1. CHC(O)CCHO(a) → CC(O)CCHO(a) + H(a) on the Ir(100) facet: RPBE//rev-vdW-DF2 E_TS − E_IS, with the adsorbed reactant as initial state 1.10 eV
2. reaction Al(N(CH3)2)Cl2* → Al(N(CH3)2)Cl* + Cl* on Al/Cu-terminated η2-CuAl(001) (axes b < c < a): RPBE//rev-vdW-DF2 E_TS − E_IS, with the adsorbed reactant as initial state 0.47 eV, transition-state level on the energy profile, with the gas-phase reactant as zero -1.02 eV
3. reaction MoCp2Cl2* → Mo(cyclo[CCHCHCHCH])CpCl2* + H* on Mo(110) precovered with 14.3 Al per nm², in-plane cell area 1.75 nm²: rev-vdW-DF2 (remark: this method missed its lab check on clean surfaces' barriers) E_TS − E_IS, with the adsorbed reactant as initial state 0.53 eV, transition-state level on the energy profile, with the gas-phase reactant as zero -1.02 eV
4. (CH3)2NNH2* dissociation to N(CH3)2* + NH2* on Ru(0001) with 2.5 acac/nm² preadsorbed, 1.59 nm² cell, acac: acetylacetonate: optB88-vdW//rev-vdW-DF2 (remark: the same calculation in rev-vdW-DF2 missed its lab check on clean surfaces' barriers) E_TS − E_IS, with the adsorbed reactant as initial state 0.38 eV
5. RuO_ad → Ru_ad + O_ad on RuAl (110) (Al/Ru termination): optB88-vdW//rev-vdW-DF2 (remark: the same calculation in rev-vdW-DF2 missed its lab check) E_TS − E_IS, with the adsorbed reactant as initial state 0.16 eV
6. reaction Al(iPr-amd)(CH3)* → Al(iPr-amd)* + CH3* on Al/Cu-terminated θ-CuAl2(101), iPr-amd: N,N'-diisopropylacetamidinate: r²SCAN+rVV10//rev-vdW-DF2 (remark: the same calculation in rev-vdW-DF2 missed its lab check) E_TS − E_IS, with the adsorbed reactant as initial state 0.56 eV
7. reaction Ni(acac)2* → Ni(acac)* + acac* on Al/Ni-terminated NiAl(110) precovered with 3.0 C2H5 per nm², 1.64 nm² cell, acac: acetylacetonate: RPBE//rev-vdW-DF2 (remark: the path may rise further; only an estimate, as no saddle converged; the reactant is unbound in this method, so this means little) E_TS − E_IS, with the adsorbed reactant as initial state 0.90 eV
8. the reaction SiI3N(C(CH3)(NCH3))(CH3)* → Me-amd* + SiI3* on Co/Si-terminated CoSi2(110), Me-amd: N,N'-dimethylacetamidinate: r²SCAN+rVV10//rev-vdW-DF2 (remark: the same calculation in rev-vdW-DF2 missed its lab check; a lower, chelated state may have been missed; the saddle is mainly another motion than the bond's breaking; further bonds break past the saddle) E_TS − E_IS, with the adsorbed reactant as initial state 0.55 eV